Calculated properties

A freestanding sheet of Mo₂S₃Se [C2/m] (1L) was studied in PBE0@PBE (remark: doubtful), where its electron affinity equals 3.14 eV.
Within r2SCAN meta-GGA, the (110) surface of Zn3SO2 [Cmc21] (15.3 Å film) is found to have an electron affinity of 4.49 eV.
A freestanding sheet of Bi₂STe₂ was studied in DFT (PBE), where its electron affinity equals 3.67 eV.
The (001) surface of rock-salt GaN [Fm-3m] (10.7 Å film) was studied in r2SCAN+D3(BJ), where its electron affinity equals 4.74 eV. In the lab, GaN (P63mc) shows an electron affinity of 4.1 eV.
Within rSCAN, the hexagonal-diamond germanium (112̄0) surface [P6₃/mmc] (6.0 Å film with H-terminated surfaces) is found to have an electron affinity of 2.98 eV.
Within r2SCAN meta-GGA, the (11-20) surface of AlBAs2 [R3m] (9.3 Å film) is found to have an electron affinity of 4.48 eV.
A freestanding sheet of MoSe₄W was studied in rev-vdW-DF2, where its electron affinity equals 3.88 eV.
Within DFT (PBE), the AsO₆PbSb (112̄0) surface [P312] (10.4-Å-thick slab) is found to have an electron affinity of 4.77 eV.
A sheet of SnGeSb4Te8 [C2/m] (2 layers) was studied in rev-vdW-DF2, where its electron affinity equals 4.45 eV.
Within r2SCAN+D3(BJ), a sheet of Zr4N4Cl3Br (remark: doubtful) is found to have an electron affinity of 4.57 eV.
A freestanding sheet of AsCd₂PSe₆ [R3] (2 ML) was studied in HSE06@PBE (remark: doubtful), where its electron affinity equals 4.60 eV.
The (100) surface of YAl3N4 [C2/m] (19.8 Å film) was studied in HSE06@PBE, where its electron affinity equals 2.20 eV.
the Al₅As₃PSb (112̄0) surface [R3m] (6.1-Å-thick slab) was studied in DFT-LDA, where its electron affinity equals 5.12 eV.
Within DFT-LDA, the (0001) surface of A-type Y2O3 [P-3m1] (11.8 Å film) is found to have an electron affinity of 2.48 eV. Experimentally, Y2O3 (Ia-3) has an electron affinity of 1.84 eV.
Within vdW-DF-C09, the scandium orthoaluminate (112̄0) surface [R3c] (5.1-Å-thick slab) is found to have an electron affinity of 2.85 eV.
Within BLYP, the zinc germanium dinitride (112̄0) surface [R3m] (8.1-Å-thick slab) is found to have an electron affinity of 4.78 eV.
A freestanding sheet of H₂NiO₂ [P3̄m1] (2 ML) was studied in HSE06 hybrid DFT, where its electron affinity equals 1.09 eV.
Within DFT (PBEsol), the Cd₂IP₃ (001) surface [C2/c] (7.4-Å-thick slab) is found to have an electron affinity of 4.54 eV.
Within PBE+D3, the Cs₂I₃Rb (110) surface [I4/mmm] (3.8-Å-thick slab) is found to have an electron affinity of 1.41 eV.
Within DFT (PBE), the (001) surface plane of rutile (titanium(IV) oxide) (7.4-Å-thick slab) is found to have an electron affinity of 4.06 eV. In experiments on TiO2 (rutile, P42/mnm), the electron affinity is 3.9 eV (approximate).
the Si₅Sn (010) surface [Imm2] (17.8 Å film with H-terminated surfaces) was studied in LAK, where its electron affinity equals 3.46 eV.
Within DFT (PBE), a neutral Te-site vacancy (V_Te) (site 5 of 6) in a sheet of Bi₃SbTe₆ (20 atoms/cell) (remark: doubtful) is found to have an electron affinity of 4.35 eV.
Within HSE06@PBE, a freestanding sheet of α-gallium monotelluride (1L) (remark: doubtful: the k-mesh, or the interpolation on it, may be too coarse) is found to have an electron affinity of 3.46 eV.
Within DFT (PBEsol), a (001)-oriented film of tin(IV) oxide (around 8 Å in thickness) is found to have an electron affinity of 5.92 eV.
the magnesium metagermanate (001) surface [C2/m] (11.9-Å-thick slab) was studied in r2SCAN meta-GGA, where its electron affinity equals 4.37 eV.
Within DFT (PBE), a (112̄0)-oriented film of CCaFKO₃ (around 8 Å in thickness) is found to have an electron affinity of 1.81 eV.
A freestanding sheet of STeW was studied in DFT (PBE) (remark: doubtful), where its electron affinity equals 4.48 eV.
Within DFT-LDA, the β-carborundum (110) surface (6.2 Å film with H-terminated surfaces) is found to have an electron affinity of 2.87 eV.
Within DFT (PBEsol), the double perovskite La₂LiO₆Ta (010) surface (5.8-Å-thick slab) is found to have an electron affinity of 1.83 eV.
A (010)-oriented film of MgS₃Zn₂ (film thickness ~12 Å, {110}-oriented with respect to the parent cubic axes, Se in place of the outermost S) was studied in DFT-LDA, where its electron affinity equals 3.69 eV.
The (001) surface of CsAgCl2 [Cmcm] (8.7 Å film) was studied in RPBE+D3(BJ), where its electron affinity equals 2.50 eV.
Within HSE06@PBE, a freestanding sheet of MoSSe [P3̄m1] (4 ML) is found to have an electron affinity of 3.54 eV.